1. Co3CuSb12 [R-3, No. 148]: r²SCAN quadrupole coupling size (Cu) 2.99 MHz, highest NQR line (Cu) 1.50 MHz